Computed values

When Sr₃Zn₈ (space group Immm) is calculated with r²SCAN, the total magnetic moment per atom is 0.0 μB/atom.

When Cu4TiSe4 (space group P-43m) (temperature: 300) is calculated with r²SCAN, the phonon thermal conductivity κph in the direction where it is highest, from the Boltzmann equation with r2SCAN at room temperature is 3.37 W/mK, the lattice contribution to the thermal conductivity at room temperature (directional average, single isotope per element, r2SCAN + BTE) is 3.39 W/mK, the four-phonon scattering fraction for heat-carrying modes at room temperature from the Boltzmann transport equation with r2SCAN is 12.7 %, the phonon MFP at 50% of cumulative κL at room temperature from the Boltzmann transport equation with r2SCAN is 106.5 nm, the κ_lat along the a axis at room temperature from the phonon Boltzmann equation in r2SCAN is 3.37 W/mK and the lattice thermal conductivity along the b axis at room temperature (BTE, r2SCAN) is 3.37 W/mK.

When the (110) facet of BaO₃Zn₂ (space group Cmc2₁) is calculated with GGA-PBEsol, the surface energy γ is 0.7 J m⁻².

When ScTi3N4 (space group R-3m) (spin-orbit: if heavy) is calculated with linear response in r2SCAN, the EPC constant λ is 0.61.

We ran r²SCAN on LaSi₄Sr₂ (space group Immm) and found that its electrical resistivity due to phonon scattering at room temperature in the direction of highest conductivity (r²SCAN plus any spin-orbit coupling correction) is 41.94 μΩ cm.

We ran r²SCAN on the (211) facet of full-Heusler Co₂FeGe and found that its vacuum work function is 4.3 eV.

When Te₃Y₄Zn (space group Pm3̄m) is calculated with r2SCAN+rVV10, from the optical spectrum, the free-carrier plasma energy is 2.76 eV.

We ran r2SCAN, from the optical spectrum on B₂Fe₄MnSi (space group I4/mcm) and found that its free-carrier plasma energy is 3.56 eV.

When RbBaTaS4 (space group Pnma) is calculated with HSE, the calculated band gap is 3.4 eV.

When kesterite CZGS (space group I4̄) is calculated with HSE06+D3, the calculated minimum direct band gap is 2.16 eV, the mass density is 4.50 g cm⁻³ and the energy relative to competing phases is -19 meV/atom. Experiment gives it a band gap of 1.85 eV (kesterite, direct). Experiment gives Cu2ZnGeS4 (orthorhombic, Pmn21) a density of 4.34 g/cm³ (experimental density).

We ran Eliashberg theory (on r2SCAN's linear response, with PBEsol's spin-orbit correction) on HfSiW (space group Pnma) and found that its γ (r2SCAN, with SOC correction if any) is 2.99 mJ/(mol K²), its anisotropic Eliashberg Tc with the r2SCAN functional (incl. SOC correction, if any) is 0.0 K, its EPC constant λ is 0.29, its superconducting critical temperature Tc (isotropic Migdal–Eliashberg, r2SCAN, with any spin–orbit coupling correction) is 0.0 K, its r2SCAN λ⟨ω²⟩ with spin-orbit correction where applied is 156 meV² and its Allen–Dynes logarithmic average frequency is 18.4 meV.

When Hf4InC3 (space group P63/mmc) is calculated with r2SCAN, from the Fermi surface, the average plasma frequency ωp is 3.29 eV.

We ran r2SCAN+rVV10 on the (100) facet of As₄CdMgSn₂ (space group I4̄) and found that its surface energy γ is 0.8 J m⁻².

We ran r²SCAN on Ir₂O₆Y (space group P3̄1m) and found that its formation enthalpy is -1.7 eV/atom.

We ran r2SCAN+rVV10 on MgNd₅ (space group R32) and found that its mass density is 6.35 g cm⁻³, its energy relative to competing phases is 24 meV/atom and its N(EF) is 0.85 per eV per atom.

We ran r²SCAN on the (110) surface of Cu2MgSnSe4 (space group I-4) and found that its surface energy γ is 0.8 J m⁻².

When the (201̄) facet of Ca₄Ge₄In₃ (space group C2/m) is calculated with r2SCAN+rVV10, the vacuum work function is 4.0 eV.

When IrO₅Sr₂ (space group Pnma) is calculated with r²SCAN, the formation enthalpy is -2.1 eV/atom.

When the (101̄4) facet of Fe₅Si (space group P3̄m1) is calculated with r²SCAN, the surface energy γ is 2.5 J m⁻².

We ran HSE on AsIn₂P (space group P4̄m2) and found that its calculated minimum direct band gap is 0.82 eV.

We ran r2SCAN+rVV10 on nickel monophosphide (space group Pbca) and found that its shear modulus of elasticity is 81 GPa and its Young modulus is 209 GPa.

When Cd₂LaPd (space group Cmcm) is calculated with optB86b-vdW, the V/N is 23 Å^3/atom.

We ran r²SCAN on Co₄Ge₆Mn₃ (space group Cmm2) and found that its mass density is 8.05 g cm⁻³, its energy relative to competing phases is 116 meV/atom, its cohesive energy is 4.06 eV/atom and its N(EF) is 0.28 per eV per atom.

We ran r2SCAN, with independent particles on Pd3Bi2Se2 (space group C2/m) and found that its optical constant k of the film at 193 nm is 1.69, its index of refraction of the film at 193 nm is 1.33 and its thickness for OD 3 at 193 nm is 65 nm.

We ran r²SCAN on Ga₆La₂Sr (space group P6/mmm) and found that its mass density is 5.93 g cm⁻³, its energy relative to competing phases is 10 meV/atom, its cohesive energy is 3.70 eV/atom and its N(EF) is 0.47 per eV per atom.

We ran PBEsol, with the gap widened to HSE06's on wurtzite aluminum nitride (space group P6₃mc) and found that its ion-clamped dielectric constant (Eg increased to the HSE06 value) is 4.0 and its static dielectric constant ε0 with a scissor correction to the HSE06 gap is 7.9.

When BeMgSe₂ (space group I4̄2d) is calculated with HSE, the lattice thermal conductivity along the a axis at room temperature from the Boltzmann transport equation with HSE06 is 20.08 W/mK, the lattice thermal conductivity κb at room temperature from HSE06 BTE calculations is 20.08 W/mK, the κL along c at room temperature (HSE06, phonon BTE) is 17.30 W/mK, the thermal-conductivity-weighted median phonon mean free path at room temperature from HSE06 BTE calculations is 123.1 nm, the HSE06-BTE average κ_lat at room temperature with no isotope scattering is 21.10 W/mK and the four-phonon scattering rate normalized to the total rate for heat-carrying phonons at room temperature (BTE at the HSE06 level) is 7.0 %.

We ran r²SCAN on Ca₃O₁₄Ru₄Sr₃ (space group P1) (remark: the magnetic order is undecided) and found that its largest atomic magnetic moment is 1.20 Bohr magnetons, its magnetic polarization J is 0.31 T, its abs((N_↑ − N_↓)/(N_↑ + N_↓)) at EF is 100 % and its energy of the lowest non-ferromagnetic order relative to the ferromagnetic state is 0.0 meV per magnetic atom.

When pyroxene-type BiGaO₃ is calculated with r2SCAN+rVV10, the phonon thermal conductivity κph in the direction where it is highest, from the Boltzmann equation with r2SCAN at room temperature is 3.77 W/mK.

When Ag₄Sn₄Y₃ (space group C2/m) is calculated with phonons alone in r2SCAN, at 300 K, the 300 K mean free path of conduction electrons is 14.6 nm.

When the (100) facet of rubidium pentafluoroaluminate (space group P4/mmm) is calculated with r2SCAN+rVV10, the surface energy γ is 0.3 J m⁻².

We ran AMSET without the carriers' screening of phonons (r2SCAN's bands fitted to HSE06's, with spin-orbit coupling) on Al₂Cu₂S₃Te (space group C2) and found that its μp at 600 K from AMSET is 11 cm2/V·s, its p-type PF_max (AMSET, 600 K) is 15.6 μW/(cm K²), its AMSET-predicted Seebeck coefficient α at nh = 10¹⁹ cm⁻³ and T = 600 K is 509 μV K⁻¹, its ZT_max (p-type, T = 600 K, κph assumed) is 0.65, its AMSET hole mobility along the second-best axis at 600 K is 11 cm2/V·s and its inverse hole lifetime due to polar phonons in the impurity-free crystal at 600 K is 118.4 per ps.